Simulation summary

Q: What does HSE06 give for rhombohedral B₂PSb (space group R3m)?
A: The theoretical energy band gap is 0.90 eV.

Q: What does TPSS give for rhombohedral Sc₂SiS (space group R3̄m)?
A: The theoretical energy band gap is 0.00 eV.

Q: What does r²SCAN give for tetragonal Zn₂SnGeAs₄ (space group I4̄)?
A: The theoretical energy band gap is 0.48 eV.

Q: What does HSEsol give for La3Ga2 (space group I4/mmm)?
A: The theoretical energy band gap is 0.00 eV.

Q: What does HSE06 give for cubic CsGaH₄ (space group F4̄3m)?
A: The theoretical energy band gap is 5.84 eV.

Q: What does r2SCANh give for hexagonal SbSeCl (space group P6₃mc)?
A: The theoretical energy band gap is 1.49 eV.

Q: What does HSE06 give for orthorhombic ScInZnSe₃ (space group Cmcm) ((010)-plane biaxial strain: +2%)?
A: The theoretical energy band gap is 1.89 eV.

Task: estimate the HSE12 result for cubic Si₄C₃Ge (space group P4̄3m) (at 8 gigapascals).
Answer: theoretical energy band gap 0.00 eV